monoclinic GaRu₂ in P2₁/m
functional: PET-OMat-S (machine-learned potential)
volume per atom: 13.9 Å3/atom